Simulation summary

r2SCAN shifted to the HSE06 gap gives strontium gallium oxide (SrGa12O19) in No. 186 an energy at which direct absorption first reaches 1 per micrometre of 4.52 eV, a theoretical optical absorption onset relative to E_g of 0.54 eV, an energy at which direct absorption first reaches 10 per micrometre of 5.57 eV, an absorption coefficient at 589 nm from direct transitions of 0.00 per μm and an ideal solar conversion efficiency of a 0.5 micron thick PV cell without phonon-assisted absorption of 0.0 %.
DFT-r2SCAN gives Ba2Co2Ge2C in No. 2 a CIELAB lightness of 70, a CIE a* of 1, a color parameter b* of 3 and a chroma C* of 4.
r2SCAN+U shifted to the HSE06 gap predicts that NiTe6O13 in No. 148 has a n(0) of 2.20, a high-frequency dielectric constant ε_∞ of 4.85, a n(589 nm) of 2.28, a Δn (long-wavelength limit) of 0.076, a Δn at 589 nm of 0.094 and an Abbe number of 21.
DFT-r2SCAN gives sodium neptunium plutonium sulfide (Na3Np2PuS6) in No. 12 an effective mass of holes at 2° to the a-axis of 0.89 mₑ, a b-axis hole effective mass of 2.4 mₑ and a hole effective mass at 2° from the c* axis of 17 mₑ.
DFT-r2SCAN gives the La-Pt-Al compound La2Pt6Al in No. 164 a formation energy per atom of -1.11 eV per atom.
DFT-r2SCAN gives the Ti-Cu-Al compound TiCuAl in No. 189 a density of states at the Fermi energy of 0.69 per eV per atom.
DFT-r2SCAN gives the Mg-In-Sn compound Mg2In2Sn in No. 15 a DOS at E_F with SOC of 0.37 per eV per atom.
DFT-r2SCAN gives LaZr2Ag in P4mm a per-atom electron population of the occupied Ag(4d) states of 9.7 and a barycentre of the filled part of the Ag 4d band referenced to the Fermi energy of -5.26 eV.
DFT-r2SCAN gives sodium aluminum boride (NaAlB14) in No. 74 a mean Bader effective charge Q_B of Na of 0.85 e, a mean Bader effective charge Q_B of Al of 2.44 e and a mean Bader effective charge Q_B of B of -0.24 e.
r2SCAN+U gives chromium molybdenum fluoride (CrMoF5) in No. 14 a theoretical E_gap of 2.32 eV.
DFT-r2SCAN gives nickel selenide (Ni2Se3) in No. 163 a mean Bader effective charge Q_B of Ni of 0.52 e and a mean Bader effective charge Q_B of Se of -0.34 e.
r2SCAN+rVV10 predicts that TlZnScCl6 in P-31c has an E_hull of 32 meV/atom, a cohesive energy E_c of 3.64 eV per atom, a density of 3.54 g cm⁻³ and a formation energy with SOC of -1.824 eV per atom.